DFT results

Crystal  System  Functional  Remark  Result
amorphous InGaO_x (In/Ga = 2/1)  In atom (bonded to 6 O at 2.08 to 2.31 Å), defect-free, quenched sample 5  r2SCAN meta-GGA  such values missed their lab check, which had only other elements; a learned potential made the glass  nuclear quadrupole interaction constant C_Q(¹¹⁵In) -258 MHz; EFG asymmetry parameter η 0.54
amorphous InGaZnO_x (In/Ga/Zn molar ratio 2/3/1)  In atom (bonded to 5 O; 3.14 Å from the defect) at an O vacancy (charge 0; the missing O was bonded to 1 In and 2 Ga; nearest metals Ga at 1.6 Å, In at 1.7 Å, Ga at 2.2 Å, Zn at 2.9 Å and In at 3.1 Å)  r2SCAN meta-GGA  such values missed their lab check, which had only other elements; a learned potential made the glass  nuclear quadrupole interaction constant C_Q(¹¹⁵In) 141 MHz; EFG asymmetry parameter η 0.43
amorphous InGaZnO_x (In/Ga/Zn molar ratio 3/2/1)  In atom (bonded to 6 O at 2.02 to 2.50 Å), defect-free, quenched sample 5  r2SCAN meta-GGA  such values missed their lab check, which had only other elements; a learned potential made the glass  nuclear quadrupole interaction constant C_Q(¹¹⁵In) -286 MHz; EFG asymmetry parameter η 0.70
amorphous InGaZnO_x (In/Ga/Zn molar ratio 4/1/1)  In atom (bonded to 5 O; 2.64 Å from the defect) at an O vacancy (charge +2; the missing O was bonded to 2 In and 1 Zn; nearest metals In at 2.3 Å, Zn at 2.4 Å, In at 2.6 Å, Zn at 2.9 Å and In at 3.1 Å)  r2SCAN meta-GGA  such values missed their lab check, which had only other elements; a learned potential made the glass  nuclear quadrupole interaction constant C_Q(¹¹⁵In) -292 MHz; EFG asymmetry parameter η 0.57
amorphous InGaO_x (In/Ga = 1/1)  In atom (bonded to 5 O; to 4 O without the defect; 2.58 Å from the defect) at interstitial H (charge -1; as a hydroxyl; nearest metals Ga at 2.3 Å, Ga at 2.5 Å, In at 2.6 Å, Ga at 2.6 Å and In at 2.9 Å)  HSE06 on r2SCAN geometries  such values missed their lab check, which had only other elements; a learned potential made the glass; metals trap two of the electrons, and in HSE06 such forms are almost never as stable as charge +1; includes a lasting rearrangement of the glass  nuclear quadrupole interaction constant C_Q(¹¹⁵In) 244 MHz
amorphous InGaO_x (In/Ga = 1/2)  In atom (bonded to 5 O; 2.93 Å from the defect) at an O vacancy with one H 4.3 Å away (charge +1; as H on metal; the missing O was bonded to 1 In and 2 Ga; the metals nearest to the vacant site are Ga at 1.9 Å, In at 2.0 Å, Ga at 2.3 Å, In at 2.9 Å and Ga at 3.5 Å)  LAK on r2SCAN geometries  such values missed their lab check, which had only other elements; a learned potential made the glass  nuclear quadrupole interaction constant C_Q(¹¹⁵In) 265 MHz
amorphous InZnO_x (In/Zn = 1/5)  In atom (bonded to 5 O and 1 H; to 6 O without the defect; 2.04 Å from the defect) at an O vacancy holding one H (charge +1; as H on metal; the missing O was bonded to 2 In and 2 Zn; nearest metals Zn at 2.0 Å, In at 2.2 Å, Zn at 2.3 Å, In at 2.4 Å and In at 2.8 Å)  HSE06 on r2SCAN geometries  such values missed their lab check, which had only other elements; a learned potential made the glass  nuclear quadrupole interaction constant C_Q(¹¹⁵In) -135 MHz
amorphous InGaZnO_x (In/Ga/Zn molar ratio 1/2/1)  In atom (with a share of the trapped electrons; neighbours O at 2.25, 2.26, 2.29 and 2.61 Å; nearest metal Ga at 2.73 Å; 2.8 Å from the defect) at interstitial H (charge -1; as a hydroxyl; nearest metals Ga at 2.5 Å, Ga at 2.5 Å, Ga at 2.8 Å, In at 2.8 Å and In at 3.0 Å)  LAK on r2SCAN geometries  such values missed their lab check, which had only other elements; a learned potential made the glass; it may ionize in a larger cell; metals trap two of the electrons, and in HSE06 such forms are almost never as stable as charge +1; includes a lasting rearrangement of the glass  nuclear quadrupole interaction constant C_Q(¹¹⁵In) -331 MHz; EFG asymmetry parameter η 0.73
amorphous InGaZnO_x (In/Ga/Zn molar ratio 2/1/3)  In atom (bonded to 6 O; 2.63 Å from the defect) at interstitial H (charge -1; as a hydroxyl; nearest metals Zn at 2.6 Å, Zn at 2.6 Å, In at 2.6 Å, In at 2.8 Å and In at 2.8 Å)  r2SCAN meta-GGA  such values missed their lab check, which had only other elements; a learned potential made the glass; it may ionize in a larger cell; metals trap two of the electrons, and in HSE06 such forms are almost never as stable as charge +1; includes a lasting rearrangement of the glass  nuclear quadrupole interaction constant C_Q(¹¹⁵In) 147 MHz; EFG asymmetry parameter η 0.14
amorphous InZnO_x (In/Zn = 2/1)  In atom (bonded to 5 O; 3.05 Å from the defect) at interstitial H (charge -1; as H on metal; nearest metals In at 1.9 Å, In at 2.0 Å, Zn at 2.9 Å, In at 3.1 Å and In at 3.1 Å)  HSE06 on r2SCAN geometries  such values missed their lab check, which had only other elements; a learned potential made the glass; usually not the lowest form at this charge  nuclear quadrupole interaction constant C_Q(¹¹⁵In) 211 MHz
amorphous In-Ga oxide (In:Ga = 3:1)  In atom (bonded to 5 O; to 6 O without the defect; 3.92 Å from the defect) at interstitial H (charge -1; as a hydroxyl; nearest metals In at 2.4 Å, In at 2.6 Å, In at 2.8 Å, In at 2.8 Å and In at 3.5 Å)  r2SCAN meta-GGA  such values missed their lab check, which had only other elements; a learned potential made the glass; it may ionize in a larger cell; metals trap two of the electrons, and in HSE06 such forms are almost never as stable as charge +1; includes a lasting rearrangement of the glass  nuclear quadrupole interaction constant C_Q(¹¹⁵In) -265 MHz; EFG asymmetry parameter η 0.20
a-InGaZnO$_4$ at a low density of 5.53 g/cm³  In atom (bonded to 6 O; 3.59 Å from the defect) at an O vacancy with one H 3.2 Å away (charge -1; as H on metal; the missing O was bonded to 3 In and 1 Ga; the metals nearest to the vacant site are Zn at 1.4 Å, In at 1.8 Å, In at 2.3 Å, Ga at 3.0 Å and Ga at 3.5 Å)  HSE06 on r2SCAN geometries  such values missed their lab check, which had only other elements; a learned potential made the glass; metals trap two of the electrons, and in HSE06 such forms are almost never as stable as charge +1; includes a lasting rearrangement of the glass  nuclear quadrupole interaction constant C_Q(¹¹⁵In) -131 MHz
amorphous InGaZnO_x (In/Ga/Zn molar ratio 5/1/6)  In atom (bonded to 6 O at 2.10 to 2.27 Å), defect-free, quenched sample 6  HSE06 on r2SCAN geometries  such values missed their lab check, which had only other elements; a learned potential made the glass  nuclear quadrupole interaction constant C_Q(¹¹⁵In) -68 MHz
amorphous InZnO_x (In/Zn = 1/1)  In atom (bonded to 5 O and 1 H; to 6 O without the defect; 1.95 Å from the defect) at an O vacancy with one H 4.6 Å away (charge -1; as H on metal; the missing O was bonded to 3 In and 1 Zn; the metals nearest to the vacant site are In at 1.7 Å, In at 2.3 Å, In at 2.5 Å, In at 2.5 Å and Zn at 3.5 Å)  HSE06 on r2SCAN geometries  such values missed their lab check, which had only other elements; a learned potential made the glass; it may ionize in a larger cell; metals trap two of the electrons, and in HSE06 such forms are almost never as stable as charge +1  nuclear quadrupole interaction constant C_Q(¹¹⁵In) 116 MHz
amorphous InZnO_x (In/Zn = 5/1)  In atom (with a share of the trapped electrons; neighbours O at 2.18, 2.25, 2.28, 2.30 and 2.41 Å; nearest metal In at 3.14 Å; 1.65 Å from the defect) at an O vacancy (charge 0; the missing O was bonded to 3 In; nearest metals In at 1.7 Å, In at 1.8 Å, In at 2.1 Å, In at 3.5 Å and In at 3.8 Å)  LAK on r2SCAN geometries  such values missed their lab check, which had only other elements; a learned potential made the glass; it may ionize in a larger cell  nuclear quadrupole interaction constant C_Q(¹¹⁵In) 127 MHz; EFG asymmetry parameter η 0.27
amorphous In2O3  In atom (bonded to 5 O at 2.08 to 2.14 Å), defect-free, quenched sample 7  HSE06 on r2SCAN geometries  such values missed their lab check, which had only other elements; a learned potential made the glass  nuclear quadrupole interaction constant C_Q(¹¹⁵In) 227 MHz
amorphous In-Ga oxide (In:Ga = 1:5)  In atom (bonded to 6 O; 3.48 Å from the defect) at an O vacancy holding two H (charge +2; as one H on metal and a hydroxyl; the missing O was bonded to 3 Ga; nearest metals Ga at 1.9 Å, Ga at 2.2 Å, Ga at 2.3 Å, In at 3.5 Å and Ga at 3.7 Å)  HSE06 on r2SCAN geometries  such values missed their lab check, which had only other elements; a learned potential made the glass  nuclear quadrupole interaction constant C_Q(¹¹⁵In) 179 MHz
amorphous InGaZnO_x (In/Ga/Zn molar ratio 1/3/2)  In atom (bonded to 5 O; to 6 O without the defect; 3.57 Å from the defect) at an O vacancy (charge +2; the missing O was bonded to 3 Ga; nearest metals Ga at 1.9 Å, Ga at 2.1 Å, Ga at 2.4 Å, Ga at 3.3 Å and Ga at 3.3 Å)  LAK on r2SCAN geometries  such values missed their lab check, which had only other elements; a learned potential made the glass; includes a lasting rearrangement of the glass  nuclear quadrupole interaction constant C_Q(¹¹⁵In) -280 MHz
amorphous InGaZnO_x (In/Ga/Zn molar ratio 10/1/1)  In atom (bonded to 5 O; 3.66 Å from the defect) at interstitial H (charge +1; as a hydroxyl; nearest metals In at 2.6 Å, Ga at 2.7 Å, In at 2.7 Å, In at 3.3 Å and In at 3.4 Å)  r2SCAN meta-GGA  such values missed their lab check, which had only other elements; a learned potential made the glass; includes a lasting rearrangement of the glass  nuclear quadrupole interaction constant C_Q(¹¹⁵In) -136 MHz; EFG asymmetry parameter η 0.43
amorphous InGaZnO_x (In/Ga/Zn molar ratio 1/1/2)  In atom (bonded to 5 O; 3.74 Å from the defect) at an O vacancy (charge +2; the missing O was bonded to 2 In and 2 Zn; nearest metals Zn at 2.3 Å, In at 2.3 Å, In at 2.4 Å, Zn at 2.9 Å and Zn at 3.2 Å)  LAK on r2SCAN geometries  such values missed their lab check, which had only other elements; a learned potential made the glass; includes a lasting rearrangement of the glass  nuclear quadrupole interaction constant C_Q(¹¹⁵In) -188 MHz
amorphous InGaZnO_x (In/Ga/Zn molar ratio 3/1/2)  In atom (with a share of the trapped electrons; neighbours O at 2.28, 2.30, 2.30 and 2.45 Å; nearest metal Zn at 3.21 Å; 1.8 Å from the defect) at an O vacancy with one H 2.1 Å away (charge -1; as H on metal; the missing O was bonded to 3 In; the metals nearest to the vacant site are In at 1.8 Å, In at 2.1 Å, In at 2.5 Å, In at 3.7 Å and In at 3.7 Å)  r2SCAN meta-GGA  such values missed their lab check, which had only other elements; a learned potential made the glass; the structure isn't a minimum in HSE06; it may ionize in a larger cell; metals trap two of the electrons, and in HSE06 such forms are almost never as stable as charge +1  nuclear quadrupole interaction constant C_Q(¹¹⁵In) -201 MHz; EFG asymmetry parameter η 0.81
amorphous InGaZnO_x (In/Ga/Zn molar ratio 3/1/1)  In atom (bonded to 6 O at 2.11 to 2.41 Å), defect-free, quenched sample 7  r2SCAN meta-GGA  such values missed their lab check, which had only other elements; a learned potential made the glass  nuclear quadrupole interaction constant C_Q(¹¹⁵In) -199 MHz; EFG asymmetry parameter η 0.56